crystal	system	method	remark	result
aniline adsorbed on 4H-SiC(0001), with one H on each top Si atom	molecularly adsorbed at 1.02 per nm²	r2SCAN+rVV10	-	net Bader charge of the adsorbate 0.01 e; VL shift upon adsorption 0.22 eV
H2Se adsorbed on Ru(0001), with a quarter layer of O in hcp hollows (2×2)	coverage 0.99 per nm², intact	r2SCAN+rVV10	at best metastable, as a reacted form is lower in r2SCAN+rVV10	net Bader charge of the adsorbate 0.20 e; adsorption-induced work function change -0.62 eV